tantalum niobium titanium carbide (Ta2Nb3TiC6) [No. 156] / MACE-MPA-0 (machine-learned potential) / volume 11.1 Å³ per atom